Simulation summary

Within MACE-MPA-0 (machine-learned potential), CdSnO3 [C2/m] (-1% biaxial strain in the (001) plane) is found to have an E_strain of 1.253 meV per atom and an average in-plane stress (tensile positive) of -1.336 GPa.
rocksalt titanium(III) nitride [Fm-3m] (-1% isotropic strain within the (110) plane) was studied in MEAM (force field), where its E_strain equals 4.023 meV per atom and its average in-plane stress (tensile positive) equals -6.875 GPa.
B2NAs [P-4m2] (+1% biaxial strain in the (110) plane) was studied in rSCAN, where its E_strain equals 2.700 meV per atom and its average in-plane stress (tensile positive) equals 4.697 GPa.
Within PET-OMAD-S (machine-learned potential), hexagonal Ti3V2Si3 [P63/mcm] (-2% isotropic strain within the (10-10) plane) is found to have an E_strain of 10.99 meV per atom and an average in-plane stress (tensile positive) of -6.443 GPa.
trigonal Mg2CdZnO4 [P3m1] (+2% isotropic strain within the (11-20) plane) was studied in PET-OMat-S (machine-learned potential), where its E_strain equals 5.713 meV per atom and its average in-plane stress (tensile positive) equals 3.485 GPa.
MgZn2O3 [P3m1] (+1.5% biaxial strain in the (0001) plane, other dimensions held) was studied in PBE+D3(BJ), where its E_strain equals 4.866 meV per atom and its average in-plane stress (tensile positive) equals 4.411 GPa.
Within LDA, tetragonal CaPbTi2O6 [P4mm] (+2.4% strain along the [110] axis, no transverse cell relaxation) is found to have an E_strain of 6.467 meV per atom and a tension-positive uniaxial stress of 7.280 GPa.
Within PET-OMAD-S (machine-learned potential), monoclinic HfSi2O6 [C2] (-0.8% isotropic strain within the (001) plane) is found to have an E_strain of 0.311 meV per atom and an average in-plane stress (tensile positive) of -0.420 GPa.
Within PET-OMAD-S+D3(BJ) (machine-learned potential), monoclinic In2Al2As2SbP [Pm] (+2% biaxial strain parallel to (100), zero out-of-plane strain) is found to have an E_strain of 8.469 meV per atom and an average in-plane stress (tensile positive) of 2.555 GPa.
trigonal potassium germanium fluoride (+1% strain along the [0001] axis, no transverse cell relaxation) was studied in PBEsol, where its E_strain equals -0.102 meV per atom and its tension-positive uniaxial stress equals 0.428 GPa.
Within PBE+D3(BJ), rhombohedral Mg2AsI [R3m] (+3% isotropic strain within the (0001) plane) is found to have an E_strain of 13.49 meV per atom and an average in-plane stress (tensile positive) of 2.221 GPa.
rhombohedral Ga3B2NP4 [R3m] (+6.75% shear, axes [0001] and [11-20]) was studied in PET-OMat-S+D3(BJ) (machine-learned potential), where its E_strain equals 12.07 meV per atom and its tangential stress equals 3.834 GPa.
Cr2HfZrN4 [Cmmm] (-1.5% biaxial strain in the (001) plane) was studied in SevenNet-l3i5 (machine-learned potential), where its E_strain equals 5.688 meV per atom and its average in-plane stress (tensile positive) equals -5.736 GPa.
HgZnSeTe [R3m] (-2% biaxial strain in the (10-10) plane) was studied in PET-MAD-S 1.6 (machine-learned potential), where its E_strain equals 5.589 meV per atom and its average in-plane stress (tensile positive) equals -1.584 GPa.
tetragonal ordered Cd0.5Zn0.5Te [P-4m2] (uniaxially strained by +1.6% along [001]) was studied in Stillinger-Weber (force field), where its E_strain equals 1.086 meV per atom and its tension-positive uniaxial stress equals 0.707 GPa.
NaCl-type caesium iodide (+3% isotropic strain within the (001) plane) was studied in PBE, where its E_strain equals 6.107 meV per atom and its average in-plane stress (tensile positive) equals 0.502 GPa.
InGaAsSb [Pmm2] (-0.75% biaxial strain in the (010) plane) was studied in PET-OMat-S (machine-learned potential), where its E_strain equals 1.038 meV per atom and its average in-plane stress (tensile positive) equals -0.741 GPa.
orthorhombic MgPb [Pmma] (uniaxially strained by +1% along [010]) was studied in PBE (remark: doubtful), where its E_strain equals 0.264 meV per atom.
Within PET-OMat-S (machine-learned potential), rhombohedral BaYbPBr [R3m] (uniaxially strained by -2.4% along [0001]) (remark: doubtful: it relaxed to a cell whose proportions differ from the given one's by over 8%) is found to have an E_strain of 1.450 meV per atom and a tension-positive uniaxial stress of -0.703 GPa.
Within CHGNet 0.3.0 (machine-learned potential), tetragonal Fe7Co4Ni3 [P4/mmm] (uniaxially strained by -1.5% along [001]) is found to have an E_strain of 0.587 meV per atom and a tension-positive uniaxial stress of -1.218 GPa.
monoclinic Zr2Ti2NbN5 [C2/m] (-3% isotropic strain within the (001) plane) was studied in PET-MAD-S 1.6 (machine-learned potential), where its E_strain equals 27.98 meV per atom and its average in-plane stress (tensile positive) equals -14.56 GPa.
Within GFN1-xTB (tight binding), monoclinic Co3NiSi8 [C2/m] (uniaxially strained by +1% along [010]) is found to have an E_strain of 0.539 meV per atom and a tension-positive uniaxial stress of 1.220 GPa.
Within LDA, gray As [R-3m] (+1.2% uniaxial strain along [1-100]) is found to have an E_strain of 1.104 meV per atom and a tension-positive uniaxial stress of 1.414 GPa.
Within PET-OMAD-S+D3(BJ) (machine-learned potential), TiO2 [Fd-3m] (-1.5% biaxial strain in the (001) plane) is found to have an E_strain of 1.915 meV per atom and an average in-plane stress (tensile positive) of -0.857 GPa.